InGaZnO4 in the amorphous state, O atom (neighbours Zn at 1.94 Å (which has 5 O), Zn at 2.00 Å (4 O), In at 2.06 Å (5 O), Zn at 2.20 Å (6 O); 3.27 Å from the defect) at an O vacancy holding one H (charge -1; as H on metal; the missing O was bonded to 3 In and 1 Ga; nearest metals In at 2.1 Å, In at 2.3 Å, Ga at 2.4 Å, In at 2.6 Å and Ga at 3.7 Å) by LAK ΔSCF on r2SCAN geometries (remark: not checked against measurements; a learned potential made the glass; metals trap two of the electrons, and in HSE06 such forms are almost never as stable as charge +1; without the cell's charged background, about 0.2 eV higher per unit of positive charge) → O 1s binding energy relative to the average for oxygen in the defect-free film -0.94 eV